{"compound": "near-interface oxygen interstitial in a-HfO2/ML-WS2", "system": "0.1 Å into the monolayer WS2 from interface 1, bonded to 1 S at charge 0, bonded to 1 H + 1 Hf at charge -2", "method": "TASK", "remark": "one site in one model; a metastable level in HSE06; the defect moves or rebonds away from this site; the same calculation in HSE06 missed its lab check", "Fermi level at the -1/-2 charge-state crossover, relative to the monolayer WS2 VBM [eV]": 0.29}